DFT results

| Compound | Space group | Theory | ΔHf [eV per atom] | measured |
|---|---|---|---|---|
| cubic Pt₃Zr | - | PET-OMAD-S (machine-learned potential) | -1.05 | Pt3Zr (P63/mmc): formation enthalpy -552 kJ/mol (298 K) |
| Ta₂Si (ditantalum silicide) | P6₃/mmc | r2SCAN | -0.22 | Ta2Si (I4/mcm): formation enthalpy -30.7 kcal/mol (298 K) |
| SnCdSiO₅ | C2/c | r2SCAN | -2.17 | - |
| ZrTiS4Br4 | C2 | BEEF-vdW | -1.21 | - |